Simulation summary

| Compound | System | Method | Remark | rms deviation of per-atom initial-state Ga 1s shifts from their mean [eV] | Minimum initial-state Ga 1s binding energy shift relative to the mean [eV] | Highest Ga 1s binding energy shift from the atoms' average in the initial-state approximation [eV] |
|---|---|---|---|---|---|---|
| amorphous oxide of Ga and Zn in the atomic ratio 1:1 | 36 Ga atoms, quenched, defect-free, sample ID 3 | DFT (r2SCAN) | not checked against measurements; a learned potential made the glass | 0.27 | -0.63 | 0.65 |